Simulation summary

RPBE ΔSCF on r2SCAN+rVV10 geometries run on Mo(110) surface with a 1/2 ML (2×1) oxygen overlayer in threefold sites, surface Mo atom (bonded to O and 10 Mo, and to F of the adsorbate; 1.1 Å below the adsorbate-free surface's top heavy atom; one of 3 alike) beside intact adsorbed hexafluorobutadiene, adsorption density 0.89 nm⁻² (remark: its lab check passed, but had no case like this; a bond of the surface opens) finished: EB(Mo 3d5/2) (EF = 0, calibrated to one experimental line) = 228.10 eV, molybdenum 3d5/2 core-electron binding energy shift (ΔCEBE) from the same level in the substrate = 0.20 eV